Calculated properties

ReTaSi (P6̄2m) by PET-OMat-S (machine-learned potential) -> ΔHf -0.48 eV atom⁻¹
Zn₆CuRuCa₂ (C2/m) by HSE06 (remark: doubtful: it includes the strain energy of another functional's geometry) -> ΔHf -0.12 eV atom⁻¹
CoRuY₂ (Fm3̄m) by HSE06 (remark: doubtful: it includes the strain energy of another functional's geometry) -> ΔHf -0.19 eV atom⁻¹
WSi₂C₃ (I4̄m2) by PBEsol -> ΔHf 0.25 eV atom⁻¹
Pt₄Mg₈YCaSr₂ (Cm) by HSE06 -> ΔHf -0.68 eV atom⁻¹
Y₆SbP₂S₃ (C2/m) by r2SCAN -> ΔHf -2.03 eV atom⁻¹
Ir₂YO₆ (P3̄1m) by MACE-MPA-0 (machine-learned potential) (remark: not the ground state) -> ΔHf -1.64 eV atom⁻¹
Ag₂PtPdK₁₀O₄ (I4/mmm) by r2SCAN -> ΔHf -0.75 eV atom⁻¹
MoIrAl (Imma) by r2SCAN -> ΔHf -0.38 eV atom⁻¹
Pt₃TaMg₂ (P4/mmm) by OFR2 (remark: doubtful: it includes the strain energy of another functional's geometry) -> ΔHf -0.77 eV atom⁻¹
BiZnBa₂Sb (Cmc2₁) by HSE06 -> ΔHf -0.93 eV atom⁻¹
SnAuPd₂Cu₄ (Amm2) by LDA (remark: doubtful: it includes the strain energy of another functional's geometry) -> ΔHf -0.13 eV atom⁻¹
Bi3Se4 (R-3m), sheet, 1 layer by LDA -> ΔHf -0.22 eV atom⁻¹
BiSnCs (P6₃mc) by HSE06 (remark: doubtful: it includes the strain energy of another functional's geometry) -> ΔHf -0.31 eV atom⁻¹
Ge₅Si₄C (R3m) by PBEsol -> ΔHf 0.27 eV atom⁻¹
W2MoSeS3Te2 (Cm) by rev-vdW-DF2 -> ΔHf -0.62 eV atom⁻¹
Sc₆As₂S (C2/m) by AM05 (remark: doubtful: it includes the strain energy of another functional's geometry) -> ΔHf -1.10 eV atom⁻¹
FeIrCaGe₂ (I4̄m2) by PBEsol -> ΔHf -0.51 eV atom⁻¹
Ti3Pd2PtGe2Si (Amm2) by PBEsol -> ΔHf -0.84 eV atom⁻¹
CrSnInF₆ (P3) by rev-vdW-DF2 -> ΔHf -2.39 eV atom⁻¹
tetragonal silicon disulfide by WC -> ΔHf -0.70 eV atom⁻¹ [experiment: SiS2 (Ibam): formation enthalpy = -250.6 kJ/mol (298 K)]
Os₂RuP₁₂ (P1̄) by r2SCAN+rVV10 (remark: doubtful: it includes the strain energy of another functional's geometry) -> ΔHf -0.50 eV atom⁻¹
AlGa₂As₃ (F222) by OFR2 (remark: doubtful: it includes the strain energy of another functional's geometry) -> ΔHf -0.03 eV atom⁻¹
Ir₃SeSTe₄ (Cm) by MS1 (remark: doubtful: it includes the strain energy of another functional's geometry) -> ΔHf -0.29 eV atom⁻¹